Q: What does HSE06 on r2SCAN geometries give for a Zn atom (bonded to 4 O; 2.90 Å from the defect) at interstitial H (charge -1; as H on metal; nearest metals Ga at 1.6 Å, Zn at 2.6 Å, Ga at 2.8 Å, Zn at 2.9 Å and In at 3.0 Å) in amorphous In-Ga-Zn oxide (In:Ga:Zn = 1:2:1) (remark: such values missed their lab check; a learned potential made the glass; usually not the lowest form at this charge; includes a lasting rearrangement of the glass)?
A: The C_Q (e²qQ/h) of ⁶⁷Zn is 12.3 MHz.

Q: What does LAK on r2SCAN geometries give for a Zn atom (bonded to 5 O; 3.92 Å from the defect) at an O vacancy with one H 2.1 Å away (charge -1; as H on metal; the missing O was bonded to 1 In and 3 Zn; the metals nearest to the vacant site are Zn at 1.6 Å, Zn at 1.9 Å, In at 2.0 Å, Zn at 2.7 Å and Zn at 3.3 Å) in amorphous In-Ga-Zn-O (In:Ga:Zn = 3:1:1) (remark: such values missed their lab check; a learned potential made the glass; it may ionize in a larger cell; metals trap two of the electrons, and in HSE06 such forms are almost never as stable as charge +1; the sign means little, as η is near 1)?
A: The C_Q (e²qQ/h) of ⁶⁷Zn is -7.0 MHz.